Simulation summary

TiFe2Al (P4/mmm), -2.25% biaxial strain in (100), no Poisson relaxation by PET-OMat-S (machine-learned potential) -> energy difference ΔE with respect to the unstrained lattice 15.86 meV per atom, mean in-plane normal stress in the tension-positive convention -9.740 GPa
GaAlPAs (P3m1), biaxially strained by +1.5% in the (0001) plane by PET-MAD-S 1.6 (machine-learned potential) -> energy difference ΔE with respect to the unstrained lattice 5.198 meV per atom, mean in-plane normal stress in the tension-positive convention 2.496 GPa
alpha-magnesium, biaxially strained by +3% in the (0001) plane by TPSS (remark: doubtful: the k-mesh, or the interpolation on it, may be too coarse) -> energy difference ΔE with respect to the unstrained lattice 9.443 meV per atom, mean in-plane normal stress in the tension-positive convention 2.345 GPa
Ga2Al2B3As7 (R3m), -1.5% biaxial strain in the (0001) plane by PET-OMAD-S (machine-learned potential) -> energy difference ΔE with respect to the unstrained lattice 5.022 meV per atom, mean in-plane normal stress in the tension-positive convention -2.874 GPa
YSc2Pd3 (P4/mmm), +1.6% biaxial strain in the (001) plane by r²SCAN (remark: doubtful) -> energy difference ΔE with respect to the unstrained lattice 5.820 meV per atom
indium(III) oxide (C2/m), +3% biaxial strain in (001), no Poisson relaxation by r²SCAN -> energy difference ΔE with respect to the unstrained lattice 18.23 meV per atom, mean in-plane normal stress in the tension-positive convention 6.233 GPa
WO3 (P-421m), -2.4% uniaxial strain along [001] by PET-OMat-S (machine-learned potential) (remark: doubtful) -> energy difference ΔE with respect to the unstrained lattice 14.70 meV per atom, uniaxial stress (tension positive) -13.18 GPa
Ca2GeS4 (P21/m), ε = +2.4% along [001], all other strain components zero by r²SCAN -> energy difference ΔE with respect to the unstrained lattice 3.057 meV per atom, uniaxial stress (tension positive) 1.909 GPa